DFT results

a free-standing (101) film of 8 cation layers cut from polar orthorhombic (Pca21) ZrO2, polar axis c, with 4 H2O taken up on each face per 37 Å² cell | r²SCAN+rVV10 (remark: not checked against measurements; it may have no barrier to the lower form; only metastable) | interlayer spacing between cation layers 1 and 2 (numbered from the positively polarized surface) 1.718 Å | interlayer spacing between cation layers 2 and 3 (numbered from the positively polarized surface) 1.871 Å | interlayer spacing between cation layers 3 and 4 (numbered from the positively polarized surface) 1.858 Å | interlayer spacing between cation layers 4 and 5 (numbered from the positively polarized surface) 1.843 Å | interlayer spacing between cation layers 5 and 6 (numbered from the positively polarized surface) 1.853 Å | interlayer spacing between cation layers 6 and 7 (numbered from the positively polarized surface) 1.842 Å
isolated slab with 8 metal-atom layers built from bulk P42/nmc Hf0.5Zr0.5O2 in the (100) orientation, 3.6 × 3.6 × 5.2 Å cell setting, Hf/Zr ordered in alternate layers, 3 O removed per 37 Å² of each surface and 2 F added per atom removed | r²SCAN+rVV10 (remark: not checked against measurements; it may have no barrier to the lower form; only metastable) | separation of cation layers 1 and 2 (layer 1 at the face with the higher vacuum level) 1.971 Å | separation of cation layers 2 and 3 (layer 1 at the face with the higher vacuum level) 1.751 Å | separation of cation layers 3 and 4 (layer 1 at the face with the higher vacuum level) 1.811 Å | separation of cation layers 4 and 5 (layer 1 at the face with the higher vacuum level) 1.822 Å | separation of cation layers 5 and 6 (layer 1 at the face with the higher vacuum level) 1.705 Å | separation of cation layers 6 and 7 (layer 1 at the face with the higher vacuum level) 1.983 Å
a free-standing (001) film of 6 cation layers cut from monoclinic (P21/c) HfO2, with 1 × (O added as a peroxide) on each face per 26 Å² cell | r²SCAN+rVV10 (remark: not checked against measurements) | interlayer separation Δz between cation planes 1 and 2 (plane 1 at the surface, two-face average) 2.611 Å | interlayer separation Δz between cation planes 2 and 3 (plane 1 at the surface, two-face average) 2.610 Å | interlayer separation Δz between cation planes 3 and 4 (plane 1 at the surface, two-face average) 2.609 Å